First-principles data

[r2SCAN+rVV10] trigonal GeSb4Te7, uniaxial [11-20] strain of -0.75%: lowest optical phonon at the zone centre (negative if imaginary) = 10.82 cm⁻¹
[AM05] HfPb2SiO8 (I-4m2): computed band gap = 0.77 eV
[vdW-DF-C09] cubic TiOsGa2 (No. 216): density of states within about 0.2 eV of the Fermi level = 0.190 states/eV per atom, mean Fermi velocity = 2.775 10⁵ m/s
[HSE06] orthorhombic Rb2Au2HfS4 (No. 21), fixed Rb2Ag2HfS4 cell (remark: without LO-TO splitting): highest zone-center phonon frequency = 364 cm⁻¹
[r2SCAN+SOC] hexagonal ZrTaAlC (No. 186): formation energy = -0.71 eV per atom
[PBEsol] Sr3PCl3 (Pm-3m) (remark: without LO-TO splitting): highest zone-center phonon frequency = 226 cm⁻¹
[PET-MAD-S 1.6 (machine-learned potential)] tetragonal Cs2HgF5 (No. 123): elastic constant C44 = 7.31 GPa, Poisson's ratio (Hill average) = 0.303, longitudinal speed of sound in a polycrystal = 2.565 km/s, transverse speed of sound in a polycrystal = 1.364 km/s, elastic Debye temperature = 158.8 K
[HSE06] Fr2CaCl4 (I4/mmm): computed band gap = 6.08 eV
[r2SCAN] trigonal CoPdAu2In (No. 156) (remark: not the ground state): net magnetic moment = 0.43 μB per atom
[PBEsol] trigonal B4N3As (No. 156), ε_biax = +2.4% in the (0001) plane: resistivity at 300 K = 57.9 μΩ cm
[AM05] monoclinic NaHTe (No. 11): volume = 24.1 Å³ per atom
[PBEsol] Ag2GaBO4 (I-4), +1.5% biaxial strain in the (001) plane: volume = 11.2 Å³ per atom